{"formula": "TaS2", "case": "sheet", "xc": "PBE", "frequency of the lowest Γ-point optical mode (negative values denote imaginary frequencies) [cm-1]": 218.7}
{"formula": "In2AlSbAs2", "sg": "P3m1, no. 156", "case": "ε_biax = -0.8% in the (0001) plane", "xc": "PBEsol", "frequency of the lowest Γ-point optical mode (negative values denote imaginary frequencies) [cm-1]": 29.91}
{"formula": "GeSi14C", "sg": "P3m1", "xc": "GFN1-xTB (tight binding)", "frequency of the lowest Γ-point optical mode (negative values denote imaginary frequencies) [cm-1]": -84.59}
{"formula": "LiNbO3", "sg": "P4mm, no. 99", "case": "+2.25% [001]/[110] shear strain", "xc": "PBEsol", "frequency of the lowest Γ-point optical mode (negative values denote imaginary frequencies) [cm-1]": 165.4}
{"formula": "TiCrN2", "sg": "Pmm2, no. 25", "case": "keeping the TiWN2 lattice", "xc": "PBEsol", "frequency of the lowest Γ-point optical mode (negative values denote imaginary frequencies) [cm-1]": 223.4}
{"formula": "HfTe2", "sg": "P-3m1, no. 164", "xc": "r²SCAN+rVV10", "frequency of the lowest Γ-point optical mode (negative values denote imaginary frequencies) [cm-1]": 92.47}
{"formula": "InGaZnO4", "sg": "R3m, no. 160", "xc": "CHGNet 0.3.0 (machine-learned potential)", "frequency of the lowest Γ-point optical mode (negative values denote imaginary frequencies) [cm-1]": 80.41}
{"formula": "α-CaF2", "case": "uniaxial [001] strain of +3%, laterally clamped", "xc": "PBEsol", "frequency of the lowest Γ-point optical mode (negative values denote imaginary frequencies) [cm-1]": 233.1, "ε_∞ (isotropic average)": 2.295, "observed": "unstrained CaF2 (fluorite, Fm-3m): electronic permittivity 2.06 (at optical frequencies)"}
{"formula": "MgZnO2", "sg": "R3m, no. 160", "case": "ε_biax = +2.4% in the (0001) plane", "xc": "PBEsol", "frequency of the lowest Γ-point optical mode (negative values denote imaginary frequencies) [cm-1]": 75.26, "ε_∞ (isotropic average)": 3.996, "polarization-averaged long-wavelength refractive index": 1.999}
{"formula": "CdZnO2", "sg": "R3m", "xc": "SevenNet-l3i5+D3(BJ) (machine-learned potential)", "frequency of the lowest Γ-point optical mode (negative values denote imaginary frequencies) [cm-1]": 60.30}
{"formula": "SiGe7", "sg": "P-43m, no. 215", "case": "ε_biax = -0.8% in the (111) plane", "xc": "PBEsol", "frequency of the lowest Γ-point optical mode (negative values denote imaginary frequencies) [cm-1]": 68.28}
{"formula": "ZrWN2", "sg": "P-3m1, no. 164", "xc": "PET-OMat-S (machine-learned potential)", "frequency of the lowest Γ-point optical mode (negative values denote imaginary frequencies) [cm-1]": 131.4}
{"formula": "ScYN2", "sg": "P3m1", "xc": "PET-MAD-S 1.6 (machine-learned potential)", "frequency of the lowest Γ-point optical mode (negative values denote imaginary frequencies) [cm-1]": 77.66}
{"formula": "PbSn2Se3", "sg": "P-3m1, no. 164", "case": "ε_[0001] = -4.5%, uniaxial", "xc": "PBEsol", "frequency of the lowest Γ-point optical mode (negative values denote imaginary frequencies) [cm-1]": 36.47}
{"formula": "vacancy-ordered double perovskite Cs2TiCl6", "case": "at 1.5 gigapascals", "xc": "PET-OMat-S+D3(BJ) (machine-learned potential)", "frequency of the lowest Γ-point optical mode (negative values denote imaginary frequencies) [cm-1]": 59.50}
{"formula": "Ta3VC4", "sg": "Pmmm, no. 47", "xc": "PET-OMAD-S (machine-learned potential)", "frequency of the lowest Γ-point optical mode (negative values denote imaginary frequencies) [cm-1]": 66.77}
{"formula": "wurtzite SiGe", "case": "ε_[0001] = -2.4%, uniaxial", "xc": "GFN1-xTB (tight binding)", "frequency of the lowest Γ-point optical mode (negative values denote imaginary frequencies) [cm-1]": 58.38}
{"formula": "MoAg", "sg": "Cmmm, no. 65", "xc": "PBEsol", "frequency of the lowest Γ-point optical mode (negative values denote imaginary frequencies) [cm-1]": 123.8}
{"formula": "ThSi", "sg": "P63/mmc, no. 194", "case": "ε_[0001] = +3%, uniaxial", "xc": "PET-OMat-S (machine-learned potential)", "frequency of the lowest Γ-point optical mode (negative values denote imaginary frequencies) [cm-1]": 66.87}
{"formula": "As2Si3O9", "sg": "P63/m, no. 176", "xc": "MACE-MPA-0+D3(BJ) (machine-learned potential)", "frequency of the lowest Γ-point optical mode (negative values denote imaginary frequencies) [cm-1]": 63.87}
{"formula": "MgZn2PAs", "sg": "P3m1", "xc": "PET-MAD-S 1.6 (machine-learned potential)", "frequency of the lowest Γ-point optical mode (negative values denote imaginary frequencies) [cm-1]": 83.58}
{"formula": "GeSi2O6", "sg": "C2, no. 5", "xc": "PBE", "frequency of the lowest Γ-point optical mode (negative values denote imaginary frequencies) [cm-1]": 114.3}
{"formula": "In4Ga3As7", "sg": "R3m", "xc": "SevenNet-l3i5+D3(BJ) (machine-learned potential)", "frequency of the lowest Γ-point optical mode (negative values denote imaginary frequencies) [cm-1]": 25.12}
{"formula": "MnFe6Co", "sg": "P4/mmm", "xc": "PBE", "frequency of the lowest Γ-point optical mode (negative values denote imaginary frequencies) [cm-1]": 174.7}
{"formula": "Al2PAs", "sg": "R3m", "case": "+1% biaxial strain in the (0001) plane, other dimensions held", "xc": "PBEsol", "frequency of the lowest Γ-point optical mode (negative values denote imaginary frequencies) [cm-1]": 87.37, "ε_∞ (isotropic average)": 8.977}
{"formula": "Ti2WPtSi4", "sg": "Pm, no. 6", "xc": "PET-OMat-S (machine-learned potential)", "frequency of the lowest Γ-point optical mode (negative values denote imaginary frequencies) [cm-1]": 64.91}
{"formula": "dhcp Al", "sg": "P63/mmc, no. 194", "xc": "PBE", "frequency of the lowest Γ-point optical mode (negative values denote imaginary frequencies) [cm-1]": 79.05}
{"formula": "cubic antiperovskite Ca3SnO", "case": "ε_[001] = +1.5%, uniaxial", "xc": "PBE", "frequency of the lowest Γ-point optical mode (negative values denote imaginary frequencies) [cm-1]": 98.66}
{"formula": "IrRh4Al5", "sg": "P4/m, no. 83", "xc": "PET-OMat-S (machine-learned potential)", "frequency of the lowest Γ-point optical mode (negative values denote imaginary frequencies) [cm-1]": 106.0}
{"formula": "TiN", "case": "+1.5% biaxial strain parallel to (001), zero out-of-plane strain", "xc": "PBEsol", "frequency of the lowest Γ-point optical mode (negative values denote imaginary frequencies) [cm-1]": 488.4}
{"formula": "InS", "sg": "C2/m, no. 12", "case": "ε_biax = -1% in the (001) plane", "xc": "r²SCAN+rVV10", "frequency of the lowest Γ-point optical mode (negative values denote imaginary frequencies) [cm-1]": 66.49}
{"formula": "Ga2B3N4P", "sg": "Imm2, no. 44", "xc": "PET-OMat-S+D3(BJ) (machine-learned potential)", "frequency of the lowest Γ-point optical mode (negative values denote imaginary frequencies) [cm-1]": 147.8}